crystal & space group & method & remark & result \\
\hline
orthorhombic ScIn2AlN4 & Cmmm & TASK & doubtful & hole eff. mass (directional harmonic avg.) 0.462 m₀ \\
tetragonal K2Mg2PAs & P4mm & HSE06 & doubtful & hole eff. mass (directional harmonic avg.) 0.686 m₀ \\
tetragonal CsCaTlF4 & I4mm & PBEsol & - & hole eff. mass (directional harmonic avg.) 1.698 m₀ \\
cubic Sr3PBr3 & Pm-3m & PBEsol & - & hole eff. mass (directional harmonic avg.) 0.370 m₀; G_VRH 21.13 GPa; Hill-averaged Young's modulus 52.59 GPa; elastic stiffness coefficient c11 84.84 GPa; elastic stiffness coefficient c12 9.10 GPa \\
rhombohedral Cd6ZnS7 & R3m & PBEsol & - & hole eff. mass (directional harmonic avg.) 0.305 m₀; G_VRH 18.73 GPa; Hill-averaged Young's modulus 51.11 GPa; elastic stiffness coefficient c11 91.77 GPa; elastic stiffness coefficient c12 48.67 GPa \\
LiAlSn2O6 & R3 & r2SCAN-L & doubtful & hole eff. mass (directional harmonic avg.) 2.160 m₀ \\
tetragonal SrAcAlO4 & I4mm & PBEsol & doubtful & hole eff. mass (directional harmonic avg.) 1.520 m₀ \\
KTlCu2Br2Cl2 & C2 & HSE06 & - & hole eff. mass (directional harmonic avg.) 1.387 m₀; highest Γ-point phonon frequency of the simulation cell 385.3 1/cm \\
monoclinic Mg3VO4 & P2/c & r2SCAN+rVV10 & doubtful & hole eff. mass (directional harmonic avg.) 3.815 m₀ \\
monoclinic Be2Si2P3Sb & C2 & PBEsol & - & hole eff. mass (directional harmonic avg.) 0.293 m₀; G_VRH 61.23 GPa; Hill-averaged Young's modulus 148.7 GPa; Voigt-Reuss-Hill Poisson ratio ν_VRH 0.214; aggregate compressional wave velocity VP 7.133 km s⁻¹ \\
tetragonal ordered Zn0.8Cd0.2S & I-4m2 & TASK & - & hole eff. mass (directional harmonic avg.) 0.489 m₀ \\
tetragonal InGa2AlSb4 & P-42m & r2SCAN+rVV10 & - & hole eff. mass (directional harmonic avg.) 0.094 m₀ \\
orthorhombic FrCs3Br4Cl4 & Amm2 & HSE06 & doubtful & hole eff. mass (directional harmonic avg.) 1.665 m₀ \\
monoclinic Sr5MgSeS5 & Cm & r2SCAN & - & hole eff. mass (directional harmonic avg.) 0.559 m₀; highest Γ-point phonon frequency of the simulation cell 254.4 1/cm; formation energy referenced to the C2/m phases of Sr5MgS6 and Sr5MgSe6 3.654 meV/atom \\
monoclinic Rb2AuCuSe2 & C2/m & PBEsol & - & hole eff. mass (directional harmonic avg.) 0.381 m₀; G_VRH 6.88 GPa; Hill-averaged Young's modulus 18.12 GPa; Voigt-Reuss-Hill Poisson ratio ν_VRH 0.317; aggregate compressional wave velocity VP 2.297 km s⁻¹ \\
orthorhombic Sr2SiO4 & Fddd & r2SCAN & doubtful & hole eff. mass (directional harmonic avg.) 2.213 m₀ \\